Task: estimate the r²SCAN+rVV10 result for a cubic Al(111)/tetragonal ZnF2(101) stack (remark: this method failed a lab check: work of separation).
Answer: work of separation 1.03 J/m²

Q: What does r²SCAN+rVV10 give for an orthorhombic CaSnO3(100)/monoclinic LaTaO4(100) stack?
A: The work of separation is 1.47 J/m², the shortest distance across is 2.32 Å and the interface dipole is 0.596 eV.

Q: What does r²SCAN with HSE06 band edges give for Ag on Cd2SeTe(110) (remark: this method failed a lab check: a barrier's change between two contacts on one III–V crystal; this method failed a lab check: a barrier's change between two nitrides or other such compounds on Si or Ge)?
A: The electron barrier is 0.0789 eV and the hole barrier is 1.02 eV.

Q: What does r²SCAN+rVV10 give for Sb2Te3 on GeH?
A: The binding energy is 9.07 meV/Å², the spacing is 2.78 Å and the interface dipole is -0.00168 eV.

Task: estimate the r2SCAN meta-GGA result for CoNiSi4 in R-3m, no. 166.
Answer: shear modulus 89 GPa and Young's modulus 230 GPa

Task: estimate the r²SCAN+rVV10 with HSE06 band edges result for a hexagonal MoS2(0001)/orthorhombic Zn2PN3(100) junction.
Answer: valence offset (film less substrate) 0.0706 eV and conduction offset (film less substrate) -2.70 eV

Task: estimate the r²SCAN+rVV10 with HSE06 band edges result for a cubic NaBr(100)/rhombohedral CuGaO2(01-12) junction.
Answer: valence offset (film less substrate) -1.48 eV and conduction offset (film less substrate) 1.42 eV

Q: What does HSE06 + spin-orbit coupling give for the In0.875Ga0.125As–AlSb heterointerface grown on In0.75Al0.25As(001)?
A: The electron barrier from the first layer into the second is 1.20 eV, the hole barrier from the first layer into the second is -0.306 eV, the calculated first layer's gap is 0.353 eV and the calculated second layer's gap is 1.24 eV.

Q: What does r²SCAN+rVV10 with HSE06 band edges give for Fm-3m NaI(100) on P21/c Ag2SiS3(001)?
A: The valence offset (film less substrate) is -0.747 eV and the conduction offset (film less substrate) is 1.21 eV.

Task: estimate the r2SCAN meta-GGA result for Mo2Ni3P in R-3m, no. 166.
Answer: volume 11.8 Å³ per atom

Q: What does r²SCAN+rVV10 give for a hexagonal Ru(0001)/hexagonal YSi2(11-20) stack?
A: The work of separation is 3.60 J/m², the shortest distance across is 2.38 Å and the contact potential is 1.36 eV.

Task: estimate the r²SCAN+rVV10 result for a tetragonal Pd4Se(100)/rhombohedral InF3(01-12) stack.
Answer: shortest distance across 2.20 Å and interface dipole -0.621 eV

Q: What does r²SCAN+rVV10 give for NiSe2 in bilayer form (remark: this method failed a lab check: work of separation)?
A: The work of separation is 0.431 J/m².

Q: What does r²SCAN+rVV10 give for I41/amd ZrSiO4(110) on R-3m RbHoSe2(10-14)?
A: The work of separation is 0.547 J/m², the shortest distance across is 2.39 Å and the interface dipole is 0.524 eV.

Task: estimate the r²SCAN+rVV10 with HSE06 band edges result for hexagonal Ti(0001)/cubic LiCl(100) (remark: this method failed a lab check: a barrier's change between two metals on one substrate).
Answer: electron barrier 2.13 eV and hole barrier 5.76 eV

Q: What does r²SCAN+rVV10 give for Pnnm CrB4(101) on F-43m ZnS(100) (remark: this method failed a lab check: work of separation)?
A: The work of separation is 1.45 J/m².